Compound & Symmetry & Case & observed & Functional & Remark & Result \\
\hline
orthorhombic cadmium zinc sulfide CdZnS$_{2}$ & Pmc2$_{1}$ & - & - & HISS & - & calculated minimum direct energy gap 3.098 eV \\
orthorhombic scandium aluminum oxide Sc$_{3}$AlO & Pmmm & - & - & SevenNet-l3i5 (machine-learned potential) & doubtful: it relaxed to a cell whose proportions differ from the given one's by over 8% & volume per atom 17 Å³/atom \\
hexagonal magnesium lutetium boride MgLu$_{2}$B$_{6}$ & P6/mmm & - & - & AM05 & doubtful: it includes the strain energy of another functional's geometry & ΔE$_{f}$ -0.5 eV/atom \\
monoclinic intermetallic Hf$_{2}$Ti$_{4}$In$_{3}$ & C2/m & neutral antisite hafnium on the indium sublattice ($\mathrm{Hf_{In}}$) (next to 4 Hf, 2 In and 6 Ti), 27-site supercell & - & r2SCAN & - & average outward displacement of the defect's nearest neighbors -0.010 Å; largest displacement of a host atom 0.077 Å \\
orthorhombic intermetallic PdCu$_{5}$ & Cmmm & - & - & HSE06 & - & calculated E$_{gap}$ 0.0 eV \\
SnGe5 & P-3m1 & neutral Ge vacancy (site 3 of 5), 36-atom cell, Sn-rich & - & LDA & doubtful: it includes the strain energy of another functional's geometry & formation energy E$_{f}$ 2.6 eV \\
monoclinic strontium tin telluride SrSn$_{5}$Te$_{6}$(010) surface & C2/m & film 13.5 angstroms in thickness & - & HSE06 & doubtful: it includes the strain energy of another functional's geometry & surface formation energy 0.2 J/m^2 \\
tetragonal intermetallic MoRu$_{4}$Al$_{3}$ & P4/mmm & neutral antisite aluminum on the ruthenium sublattice ($\mathrm{Al_{Ru}}$), 32-atom supercell, elemental reference states & - & PBEsol & - & formation energy E$_{f}$ 0.8 eV \\
Nb3WMn8 & P3m1 & neutral Mn-on-Nb antisite (next to 12 Mn, 3 Nb and 1 W), 36-atom cell & - & r2SCAN+rVV10 & doubtful & near-Fermi-level density of states (DOS, window half-width ≈ 0.4 eV) 1.006 states/eV per atom; spin polarization P close to the Fermi level -1.02 %; total spin magnetic moment of the cell 18.93 μB; maximum spin magnetic moment on a single atom 3.457 μB \\
monoclinic In$_{5}$GaTeSe$_{5}$ & Cm & - & - & rVV10 & - & volume per atom 31 Å³/atom \\
orthorhombic Ga$_{2}$SeS & Pmn2$_{1}$ & nanosheet, 1-layer slab & - & HSE06+D3 & - & ionization energy 6.5 eV \\
perovskite SrHfS3 & Pnma & (100) surface, 3.5 Å film & - & HSE06 & - & calculated E$_{gap}$ 1.6 eV \\
monoclinic Pt$_{2}$S$_{3}$Se & P2/m & nanosheet, 1-layer slab & - & HSE06+D3 & - & electron affinity χ 4.3 eV \\
monoclinic In$_{5}$Ga$_{3}$Te$_{2}$Se$_{4}$S$_{2}$ & Pm & - & - & PBEsol+D3(BJ) & doubtful: it includes the strain energy of another functional's geometry & mixing enthalpy with respect to P2/m Ga$_{4}$TeSe$_{2}$S and P2/m In$_{4}$TeSe$_{2}$S 8.665 meV atom⁻¹ \\
monoclinic tantalum niobium nitride Ta$_{4}$NbN$_{5}$ & Cm & vanadium substitutional on tantalum (site 3 of 4), substituted fraction x = 1/12 & - & HSEsol & - & near-Fermi-level density of states (DOS, window half-width ≈ 0.4 eV) 0.031 states/eV per atom \\
NbRh & P4/mmm & Pd substituting for Rh, 25% Pd & - & HSE12s & - & near-Fermi-level density of states (DOS, window half-width ≈ 0.4 eV) 0.673 states/eV per atom \\
orthorhombic gallium(III) selenide & - & neutral selenium vacancy ($\mathrm{V_{Se}}$) (3-fold site), 45-site supercell & undoped Ga2Se3 (β, Cc): band gap 1.98 eV (300 K, electrical) & HSE06 & - & calculated widest gap in the density of states around E$_{F}$ 0.846 eV; calculated gap between the highest occupied and lowest unoccupied levels 0.846 eV \\
tetragonal intermetallic Ti$_{2}$Pd$_{3}$Ag(101) surface & P4/mmm & film 11.0 angstroms in thickness & - & PBEsol & - & electron work function 4.3 eV \\
intermetallic Au$_{2}$Al & - & (001)-cut slab, around 11 Å in thickness & - & HSE06 & doubtful & electron work function 4.5 eV \\
hexagonal intermetallic SrPd$_{2}$In(10$\bar{1}$0) surface & P6$_{3}$/mmc & film 4.0 angstroms in thickness & - & MS1 & doubtful: it includes the strain energy of another functional's geometry & surface formation energy 1.1 J/m^2 \\
monoclinic GaAl$_{3}$N$_{2}$P$_{2}$ & Cm & - & - & r2SCAN & - & lattice constant a 13.02 Å; length of lattice vector b 3.463 Å; cell length c 5.993 Å; mass per unit volume 3.329 g cm⁻³; nearest-neighbor distance averaged over all atoms 2.039 Å; β angle of the conventional unit cell 117.4 ° \\
monoclinic hafnium zirconium titanium nitride Hf$_{3}$Zr$_{2}$Ti$_{2}$N$_{7}$(100) surface & C2/m & film 9.8 angstroms in thickness & - & MACE-MPA-0 (machine-learned potential) & - & surface formation energy 1.8 J/m^2 \\
Ba2Cu2Cr2Te5S & Pm & - & - & r2SCAN & - & calculated E$_{gap}$ 0.0 eV \\
tetragonal intermetallic Hf$_{2}$Pt$_{3}$Pd(110) surface & P4mm & film 9.7 angstroms in thickness & - & PBEsol & doubtful & near-Fermi-level density of states (DOS, window half-width ≈ 0.2 eV) 0.426 states/eV per atom \\
cryolite-type sodium hexafluoroferrate & - & neutral iron vacancy ($\mathrm{V_{Fe}}$), 40-atom supercell, elemental reference states & - & HSE06 & doubtful: it includes the strain energy of another functional's geometry & formation energy E$_{f}$ 14.6 eV \\
rhombohedral PbSnSSe(11$\bar{2}$0) surface & R3m & film 4.2 angstroms in thickness & - & MS1 & doubtful: the cells may differ in a second way, such as a distortion that only some of them made, so their differences needn't come from the stated change & electron affinity χ 3.3 eV \\
orthorhombic scandium indium manganese selenide ScInMnSe$_{3}$ & Cmcm & thallium substitutional on indium ($\mathrm{Tl_{In}}$), substituted fraction x = 1/6 & - & r2SCAN & not the ground state & near-Fermi-level density of states (DOS, window half-width ≈ 0.4 eV) 0.045 states/eV per atom; spin polarization P close to the Fermi level -46.39 %; total spin magnetic moment of the cell 30 μB; maximum spin magnetic moment on a single atom 4.284 μB \\
triclinic Na$_{3}$Cu$_{3}$P$_{2}$S$_{8}$ & P1 & - & - & PBEsol+D3 & - & conduction-band effective mass 0.33 m0 \\
orthorhombic intermetallic Pt$_{5}$In$_{2}$ & Cccm & neutral oxygen interstitial defect ($\mathrm{O_{i}}$), 28-site supercell & - & MS-B86bl & - & near-Fermi-level density of states (DOS, window half-width ≈ 0.4 eV) 0.529 states/eV per atom \\
tetragonal intermetallic Ta$_{3}$Mn & P4/mmm & - & - & HISS+SOC & - & calculated E$_{gap}$ 0.0 eV \\
orthorhombic Ag$_{3}$SeF$_{2}$(010) surface & Immm & film 10.3 angstroms in thickness & - & SevenNet-0 (machine-learned potential) & - & surface formation energy 0.2 J/m^2 \\
orthorhombic KAuO$_{2}$ (potassium aurate) & Cmcm & neutral potassium vacancy ($\mathrm{V_{K}}$), 48-atom supercell, elemental reference states & - & r2SCAN+D3(BJ) & doubtful: it includes the strain energy of another functional's geometry & formation energy E$_{f}$ 4.3 eV \\